Simulation summary

- Ir2NiMg8 [C2/m]: r2SCAN 400–700 nm absorption cross section per volume of a sphere in water in the small-particle limit 18 μm²/μm³, 700–1350 nm absorption cross section per volume of a sphere in water in the small-particle limit 4.6 μm²/μm³
- Sn2RuMg8 [Immm]: r2SCAN 400–700 nm absorption cross section per volume of a sphere in water in the small-particle limit 9.3 μm²/μm³, 700–1350 nm absorption cross section per volume of a sphere in water in the small-particle limit 4.4 μm²/μm³
- LaNi3Si2 [P63/mmc]: r2SCAN 400–700 nm absorption cross section per volume of a sphere in water in the small-particle limit 21 μm²/μm³, 700–1350 nm absorption cross section per volume of a sphere in water in the small-particle limit 7.2 μm²/μm³
- Sr2IrAuAl4 [Amm2]: r2SCAN 400–700 nm absorption cross section per volume of a sphere in water in the small-particle limit 24 μm²/μm³, 700–1350 nm absorption cross section per volume of a sphere in water in the small-particle limit 6.8 μm²/μm³
- Al6AuSr [P4/mmm]: r2SCAN 400–700 nm absorption cross section per volume of a sphere in water in the small-particle limit 9.8 μm²/μm³, 700–1350 nm absorption cross section per volume of a sphere in water in the small-particle limit 5.4 μm²/μm³
- Zn2Cu6Ca3 [Im-3m]: r2SCAN 400–700 nm absorption cross section per volume of a sphere in water in the small-particle limit 29 μm²/μm³, 700–1350 nm absorption cross section per volume of a sphere in water in the small-particle limit 4.1 μm²/μm³
- antiperovskite AlY3C: r2SCAN 400–700 nm absorption cross section per volume of a sphere in water in the small-particle limit 12 μm²/μm³, 700–1350 nm absorption cross section per volume of a sphere in water in the small-particle limit 4.9 μm²/μm³
- Zn2IrNi9 [P4/mmm]: r2SCAN 400–700 nm absorption cross section per volume of a sphere in water in the small-particle limit 14 μm²/μm³, 700–1350 nm absorption cross section per volume of a sphere in water in the small-particle limit 3.0 μm²/μm³
- Au2Mg10Ba [Fmmm]: r2SCAN 400–700 nm absorption cross section per volume of a sphere in water in the small-particle limit 15 μm²/μm³, 700–1350 nm absorption cross section per volume of a sphere in water in the small-particle limit 2.8 μm²/μm³
- L12 Fe3Ge: r2SCAN 400–700 nm absorption cross section per volume of a sphere in water in the small-particle limit 18 μm²/μm³, 700–1350 nm absorption cross section per volume of a sphere in water in the small-particle limit 5.2 μm²/μm³
- IrBa2SbN [P4/mmm]: r2SCAN+rVV10 400–700 nm absorption cross section per volume of a sphere in water in the small-particle limit 20 μm²/μm³, 700–1350 nm absorption cross section per volume of a sphere in water in the small-particle limit 4.8 μm²/μm³
- RhRu3Ca2Si4 [P-4m2]: r2SCAN 400–700 nm absorption cross section per volume of a sphere in water in the small-particle limit 18 μm²/μm³, 700–1350 nm absorption cross section per volume of a sphere in water in the small-particle limit 6.0 μm²/μm³
- Sr2Ni3ZnGe4 [P-4m2]: r2SCAN 400–700 nm absorption cross section per volume of a sphere in water in the small-particle limit 26 μm²/μm³, 700–1350 nm absorption cross section per volume of a sphere in water in the small-particle limit 6.3 μm²/μm³
- CuSr2P2 [C2/m]: r2SCAN 400–700 nm absorption cross section per volume of a sphere in water in the small-particle limit 9.7 μm²/μm³, 700–1350 nm absorption cross section per volume of a sphere in water in the small-particle limit 1.6 μm²/μm³
- Pt2Ca3Sb3 [Cmcm]: r2SCAN 400–700 nm absorption cross section per volume of a sphere in water in the small-particle limit 14 μm²/μm³, 700–1350 nm absorption cross section per volume of a sphere in water in the small-particle limit 5.9 μm²/μm³
- RhGaSb [F-43m]: r2SCAN 400–700 nm absorption cross section per volume of a sphere in water in the small-particle limit 19 μm²/μm³, 700–1350 nm absorption cross section per volume of a sphere in water in the small-particle limit 7.0 μm²/μm³
- Rh3CaSi7 [R-3c]: r2SCAN 400–700 nm absorption cross section per volume of a sphere in water in the small-particle limit 8.9 μm²/μm³, 700–1350 nm absorption cross section per volume of a sphere in water in the small-particle limit 3.6 μm²/μm³
- Cu2InAl3 [P-4m2]: r2SCAN 400–700 nm absorption cross section per volume of a sphere in water in the small-particle limit 9.8 μm²/μm³, 700–1350 nm absorption cross section per volume of a sphere in water in the small-particle limit 6.5 μm²/μm³
- In3PdLa2 [Pmm2]: r2SCAN 400–700 nm absorption cross section per volume of a sphere in water in the small-particle limit 18 μm²/μm³, 700–1350 nm absorption cross section per volume of a sphere in water in the small-particle limit 5.8 μm²/μm³
- La4GaTeSe2 [P2/m]: r2SCAN+rVV10 400–700 nm absorption cross section per volume of a sphere in water in the small-particle limit 22 μm²/μm³, 700–1350 nm absorption cross section per volume of a sphere in water in the small-particle limit 12 μm²/μm³
- Au2Sr3As4 [C2/m]: r2SCAN+rVV10 400–700 nm absorption cross section per volume of a sphere in water in the small-particle limit 14 μm²/μm³, 700–1350 nm absorption cross section per volume of a sphere in water in the small-particle limit 5.8 μm²/μm³
- SnAu4Ba [Cmcm]: r2SCAN 400–700 nm absorption cross section per volume of a sphere in water in the small-particle limit 22 μm²/μm³, 700–1350 nm absorption cross section per volume of a sphere in water in the small-particle limit 5.0 μm²/μm³
- ZnIrMgSc [F-43m]: r2SCAN 400–700 nm absorption cross section per volume of a sphere in water in the small-particle limit 18 μm²/μm³, 700–1350 nm absorption cross section per volume of a sphere in water in the small-particle limit 6.5 μm²/μm³
- Pb2Cd2CaSr [P3m1]: r2SCAN 400–700 nm absorption cross section per volume of a sphere in water in the small-particle limit 11 μm²/μm³, 700–1350 nm absorption cross section per volume of a sphere in water in the small-particle limit 2.1 μm²/μm³